Simulation summary

compound	method	remark	activation energy for adatom hopping along the easiest direction [eV]	activation barrier for atomic exchange between the adatom and the surface layer [eV]
isolated W adatom on Cu(111) with 25% Ta in the top layer	DFT (PBEsol)	not checked against measurements; the adatom is metastable, as it's lower once it enters or rearranges the surface; it may sink or react before it hops; the adatom is partly embedded, or the surface buckles under it; the added element's arrangement is assumed	0.545	0.961